{"formula": "acid hydrolysis of the Si–Ge bond in the SiGe cluster model Si(GeH3)(OH)2-GeH3 by aqueous H3O⁺", "case": "direct mechanism with no adduct intermediate, 3 additional explicit waters, etchant concentration 1 mol/L", "xc": "ωB97M-V/C-PCM//B3LYP-D4", "remark": "this method missed its lab check; in ωB97M-V/SMD it lies below a neighboring minimum, so is no barrier from that side; probably too high, as the hydronium must stay beside the bond", "Gibbs energy ΔG at 25 °C of transition state 2 (2 hydrogen transfers) referenced to infinitely separated reactants [kJ/mol]": 117.8}
{"formula": "aqueous cleavage of the Si-N bond of Si(NH2)2F-NHSiH3 (a cluster model of silicon nitride) by water (helped by acetic acid)", "case": "with 3 extra explicit water molecules and 1 M etchant, via an associative route", "xc": "LC-ωPBE-D3(BJ)/SMD//B3LYP-D4", "remark": "this method missed its lab check; in ωB97M-V/SMD it lies below a neighboring minimum, so is no barrier from that side", "Gibbs free energy change from the isolated reactants to the second transition state (hydrogen transfer) at 25 °C [kJ/mol]": -11.6}
{"formula": "F⁻ attack on a SiH3-SnH3 cluster representing SiGeSn with Si–Sn bond rupture in aqueous medium", "case": "with 3 extra explicit water molecules and 1 M etchant, via an associative route", "xc": "LC-ωPBE-D3(BJ)/SMD//B3LYP-D4", "remark": "this method missed its lab check; no saddle was found, so a constrained structure stands in for it", "Gibbs free energy of TS2 (Si–Sn bond cleavage) relative to the separated reactants at 25 °C [kJ/mol]": 65.4, "ΔG(TS3, Si–O formation) vs. separated reactants at 25 °C [kJ/mol]": 57.8}
{"formula": "the aqueous cleavage of the Si-O bond of Si(OSiH3)2(OH)-OSiH3 (a cluster model of SiO2) by acid hydrolysis with H3O⁺", "case": "3 further explicit waters, etchant at 1 mol/L, associative path", "xc": "DLPNO-CCSD(T)/CBS//B3LYP-D4 plus ωB97M-V/SMD solvation", "remark": "this method missed its lab check; in ωB97M-V/SMD it lies below a neighboring minimum, so is no barrier from that side; probably too high, as the hydronium must stay beside the bond", "Gibbs free energy change from the isolated reactants to the second transition state (hydrogen transfer) at 25 °C [kJ/mol]": 91.9}
{"formula": "the aqueous cleavage of the Si-N bond of Si(OH)2-NH in the ring Si(OH)2NH(SiH2NH) (a cluster model of silicon nitride) by acid hydrolysis with H3O⁺", "case": "3 further explicit waters, etchant at 1 mol/L, associative path", "xc": "ωB97M-V/C-PCM//B3LYP-D4", "remark": "this method missed its lab check; in ωB97M-V/SMD it lies below a neighboring minimum, so is no barrier from that side", "Gibbs energy of the Si–N cleavage/H-transfer transition state TS2 at 25 °C relative to the reactants at infinite separation [kJ/mol]": -34.6}
{"formula": "Si-Si bond cleavage in SiH(SiH3)2-SiH3 (a cluster model of silicon) by NH2O⁻ in aqueous solution", "case": "with 3 extra explicit water molecules and 1 M etchant, via an associative route", "xc": "LC-ωPBE-D3(BJ)/SMD//B3LYP-D4", "remark": "this method missed its lab check; no saddle was found, so a constrained structure stands in for it", "Gibbs free energy ΔG at 25 °C of the second transition state, in which the Si–Si bond breaks, referenced to infinitely separated reactants [kJ/mol]": 75.2}
{"formula": "H3PO4-facilitated splitting of the B(OH)F-OSi(OH)3 cluster (borosilicate glass model) at its B-O linkage by a water molecule in aqueous medium", "case": "with 3 extra explicit water molecules and 1 M etchant, via an associative route", "xc": "LC-ωPBE-D3(BJ)/SMD//B3LYP-D4", "remark": "this method missed its lab check; in ωB97M-V/SMD it lies below a neighboring minimum, so is no barrier from that side", "Gibbs free energy change from the isolated reactants to the second transition state (hydrogen transfer) at 25 °C [kJ/mol]": 3.3}
{"formula": "Si-Si bond cleavage in Si(SiH3)2(OH)-SiH3 (a cluster model of silicon) by HF2⁻ in aqueous solution", "case": "1 further explicit water, etchant at 1 mol/L, associative path", "xc": "PBE0-D3(BJ)/SMD//B3LYP-D4", "remark": "this method missed its lab check; no saddle was found, so a constrained structure stands in for it; with so few waters the separated reactants lie too high, so the etchant seems too reactive", "Gibbs free energy ΔG at 25 °C of the second transition state, in which the Si–Si bond breaks, referenced to infinitely separated reactants [kJ/mol]": 83.1}